Computed values

* ZrTiCu [P4/nmm, tetragonal]: MS-PBEl (remark: doubtful: it includes the strain energy of another functional's geometry) energy of formation -0.14 eV/atom
* YWP3 [Cmcm, orthorhombic]: GGA-PBEsol volume 27.3 Å³/atom
* InGaBi2 [C2/m], +2.4% biaxial strain in the (001) plane, other dimensions held: SOGGA density of states within about 0.2 eV of the Fermi level 0.411 states/eV per atom
* Hf4NiPd7Sn4 [P-43m, cubic]: LDA density of states within about 0.4 eV of the Fermi level 0.435 states/eV per atom
* LiTaTe2 [P6_3/mmc, hexagonal]: MN12-SX computed smallest direct gap 1.309 eV
* C17H10N5O8Se4 [P-1, triclinic]: rVV10 (remark: without LO-TO splitting) top optical phonon 3222 cm-1
* Sr3Al2O6 [I4/mmm, tetragonal], under biaxial strain of -1.2% in the (100) plane: PBEsol+D3(BJ) hole mass (harmonic mean over directions) 1.046 m_e
* RaCrS2 [P4/nmm, tetragonal]: LDA (remark: without LO-TO splitting) top optical phonon 335 cm-1